According to r2SCAN, MnPd (P4/mmm) has a ΔEf of -0.39 eV/atom.
According to r²SCAN+rVV10, RuNb2O7 (C2/c) has a V/N of 11.4 A^3/atom.
According to r2SCAN, Y10B14O3 (P-3m1) has a ΔEf of -1.18 eV/atom.
According to r2SCAN, HfMnZn2 (P63/mmc) has a V/N of 15.8 A^3/atom.